Simulation summary

| compound | symmetry | method | theoretical lowest direct bandgap [eV] |
|---|---|---|---|
| zirconium disulfide | No. 227 | r2SCAN | 0.79 |